First-principles data

Mg2AgIn (P4/mmm)
functional: DFT-r2SCAN
shear modulus G: 14 GPa
Young's modulus: 38 GPa

Mn$_{2}$HfO$_{6}$ (P$\bar{3}$1m, #162)
functional: r²SCAN+U
shear modulus G: 126 GPa
Young's modulus: 320 GPa

Ag$_{2}$Cr$_{3}$Hf$_{4}$Si$_{3}$O$_{24}$ (P1, #1)
functional: DFT-r2SCAN
shear modulus G: 37 GPa
Young's modulus: 95 GPa

MgNiPdO$_{4}$ (P2/m, #10)
functional: r²SCAN+U
shear modulus G: 75 GPa
Young's modulus: 190 GPa

BaCdSiS$_{4}$ (Ama2, #40)
functional: DFT-PBEsol
shear modulus G: 17 GPa
Young's modulus: 44 GPa

Be$_{2}$SiS$_{4}$ (I$\bar{4}$, #82)
functional: r²SCAN+rVV10
shear modulus G: 53 GPa
Young's modulus: 128 GPa

Li5Ni2Si2 (P-3m1)
functional: DFT-r2SCAN
shear modulus G: 40 GPa
Young's modulus: 94 GPa

W5Mo4Re3C12 (Amm2)
functional: DFT-r2SCAN
shear modulus G: 297 GPa
Young's modulus: 715 GPa

Mg$_{3}$Ni$_{3}$MnO$_{8}$ (R$\bar{3}$m, #166)
functional: r²SCAN+U
shear modulus G: 104 GPa
Young's modulus: 259 GPa

HfTa$_{2}$C$_{2}$ (R$\bar{3}$m, #166)
functional: DFT-r2SCAN
shear modulus G: 175 GPa
Young's modulus: 430 GPa

YAuPb (F$\bar{4}$3m, #216)
functional: r²SCAN+rVV10
shear modulus G: 40 GPa
Young's modulus: 104 GPa

ScZr2N3 (Pnnm)
functional: DFT-r2SCAN
shear modulus G: 175 GPa
Young's modulus: 425 GPa

β-Mg$_{3}$As$_{2}$
functional: r²SCAN+rVV10
shear modulus G: 28 GPa
Young's modulus: 72 GPa

CuVMoO6 (C2)
functional: DFT-r2SCAN
shear modulus G: 79 GPa
Young's modulus: 202 GPa

Al3(As4O6)(AsO4)3 (P-43n)
functional: DFT-r2SCAN
shear modulus G: 24 GPa
Young's modulus: 63 GPa

VGe$_{2}$ (I4/mmm, #139)
functional: DFT-r2SCAN
shear modulus G: 115 GPa
Young's modulus: 272 GPa